Simulation summary

Crystal  Symmetry  Theory  Resistivity times mean free path along worst axis [×10⁻¹⁶ Ω m²]
MnPd3In2  P4/mmm  r2SCAN  15.4